DFT results

Formula, Symmetry, Functional, Result
Na5RbP2, Immm, r2SCAN+rVV10, electron mass (along a) 0.14 m_e; electron mass (along b) 0.15 m_e; electron mass (along c) 0.15 m_e
Ni4Y2GeP3, P-4m2, r2SCAN, mean Bader basin volume (Y) 14.1 Å³; mean Bader basin volume (Ni) 12.4 Å³; mean Bader basin volume (Ge) 15.1 Å³; mean Bader basin volume (P) 17.2 Å³
Li8Sb2Se, Immm, r2SCAN, volume 18 Å³/atom
AgNbAs2O8, P-3m1, r2SCAN shifted to the HSE06 gap, onset of direct absorption at 1 per μm 4.11 eV; calculated onset above band gap 0.22 eV; onset of direct absorption at 10 per μm 4.43 eV; direct absorption at 589 nm 0.00 per μm; efficiency of an ideal solar cell 0.5 μm thick by direct absorption 0.0 %